At the r2SCAN+rVV10 level, monoclinic C8H8B2F4 in No. 14 shows a m*h (20° off [101]) of 2.9 m₀ and a hole effective mass along b of 3.9 m₀.